Simulation summary

bixbyite indium oxide, Mg_In–Sn_In center, charge 0, on the In site with 6 O at 2.13 to 2.23 Å and the In site with 6 O at 2.18 Å, atom: Sn with 6 O at 2.06 to 2.11 Å, part of the defect; r²SCAN; net Bader charge on Sn in the ground state: 2.49 e
hydroxyl-covered wurtzite-type ZnO(0001) bearing 5.6 bridge-bonded OH groups per square nanometer, Sn atom (in C3H9Sn; bonded to 3 C, and to O of the surface) of the adsorbed product of the step O-H* + SnMe4 → O-SnMe3* + CH4, adsorbed at a surface density of 0.92 × 10¹⁴ per cm²; r²SCAN on r²SCAN+rVV10 geometries (remark: the slab has an unscreened polarization field; the product may have lower forms); net Bader charge of the tin atom in the ground state: 1.75 e; final-state Bader charge of Sn, including the core-hole charge: 1.90 e; ΔN_Bader of the adsorbate (core-hole state minus ground state, overestimates charge transfer): 0.26
palladium silicide (Pd₂Si) in P-62m, point defect Sn_Si, energetically preferred site among the inequivalent ones; r²SCAN; q_Bader(Sn): 0.76 e; magnetic moment on the Sn atom: 0 μB; Ω_rel: 9.8 Å³; minimum Sn-Pd distance: 2.57 Å
an extra Sn atom in amorphous Ir45Ta55, relaxed from the largest voids, mean over sites; r²SCAN (remark: a learned potential made the glass); Bader charge of Sn at rest: 0.04 e; Sn Bader volume at the local minimum: 17.8 Å³; magnetic moment on Sn at its relaxed site: 0 μB; equilibrium distance between Sn and the closest atom: 2.59 Å
TiB2 in P6/mmm, Sn migration by the interstitial mechanism; r²SCAN; net atomic charge of Sn from Bader analysis, lowest-energy state: -0.38 e; local magnetic moment on Sn in the most stable configuration: 0 μB; defect-induced volume change upon relaxation, lowest-energy state: 28.9 Å³; shortest Sn–B interatomic distance in the most stable configuration: 2.05 Å; shortest Sn–Ti interatomic distance in the most stable configuration: 2.52 Å